Compound; System; Method; Remark; Result
bare monoclinic WO3(001) substrate; ordered monolayer of the sulfonic acid C18H38O3S (R-SO3H → RSO3* + H*, R = octadecyl, H* on a surface anion), surface density 3.69 molecules per nm², 2 in each cell; BEEF-vdW on rev-vdW-DF2 geometries; not checked against measurements; reaction energy per molecule relative to the uncoated surface and gas-phase molecules (negative = favorable) -1.93 eV
bare monoclinic HfO2(-111) substrate; ordered monolayer of the carboxylic acid C12H22O2 (R-COOH → RCOO* + H*, R = undec-10-enyl, H* on a surface anion), surface density 4.58 molecules per nm², 2 in each cell; BEEF-vdW on rev-vdW-DF2 geometries; not checked against measurements; reaction energy per molecule relative to the uncoated surface and gas-phase molecules (negative = favorable) -2.09 eV
clean Cu(100); ordered monolayer of the sulfonic acid C12H26O3S (R-SO3H → RSO3* + ½ H2, R = dodecyl), surface density 4.51 molecules per nm², 2 in each cell; rev-vdW-DF2; not checked against measurements; "reaction energy per molecule relative to the uncoated surface and gas-phase molecules (negative = favorable) -2.31 eV; monolayer formation energy per unit area from the uncoated surface and the gas (negative if favourable) -10.4 eV/nm²; bare-surface work function Φ_0 4.81 eV"
clean Au(111); ordered monolayer of the thiol C12H10S (R-SH → RS* + ½ H2, R = biphenyl-4-yl), surface density 4.58 molecules per nm², 2 in each cell; optB88-vdW on rev-vdW-DF2 geometries; "not checked against measurements; without the metal adatoms that real thiolates bind; without the herringbone reconstruction"; reaction energy per molecule relative to the uncoated surface and gas-phase molecules (negative = favorable) -1.29 eV
β-Si3N4(0001) with 6.0 OH and 6.0 NH per nm²; ordered monolayer of the aminosilane C22H49NSi (O-H* + R-SiMe2(NMe2) → O-SiMe2R* + HNMe2, R = octadecyl), 2 molecules per nm², 1 per cell; BEEF-vdW on rev-vdW-DF2 geometries; not checked against measurements; reaction energy per molecule relative to the uncoated surface and gas-phase molecules (negative = favorable) -2.04 eV
clean Co(0001); ordered monolayer of the alcohol C4H10O (R-OH → RO* + ½ H2, R = butyl), surface density 3.81 molecules per nm², 1 in each cell; r2SCAN+rVV10 on rev-vdW-DF2 geometries; not checked against measurements; "reaction energy per molecule relative to the uncoated surface and gas-phase molecules (negative = favorable) -1.30 eV; bare-surface work function Φ_0 5.12 eV"
clean anatase TiO2(101) surface; ordered monolayer of the carboxylic acid C13H10O2 (R-COOH → RCOO* + H*, R = biphenyl-4-yl, H* on a surface anion), surface density 3.45 molecules per nm², 2 in each cell; rev-vdW-DF2; "not checked against measurements; protons moved, so the layer isn't quite the equation's product"; "reaction energy per molecule relative to the uncoated surface and gas-phase molecules (negative = favorable) -1.87 eV; monolayer formation energy per unit area from the uncoated surface and the gas (negative if favourable) -6.4 eV/nm²"
clean Ag(111); ordered monolayer of the phosphonic acid C4H11O3P (R-PO(OH)2 → RPO3H* + ½ H2, R = butyl), surface density 4.63 molecules per nm², 1 in each cell; r2SCAN+rVV10 on rev-vdW-DF2 geometries; not checked against measurements; "reaction energy per molecule relative to the uncoated surface and gas-phase molecules (negative = favorable) -1.59 eV; bare-surface work function Φ_0 4.53 eV"